First-principles data

Q: What does DFT-HSE06 give for Na2Y14RhO14I14Br5 (#2)?
A: The calculated band gap is 2.09 eV.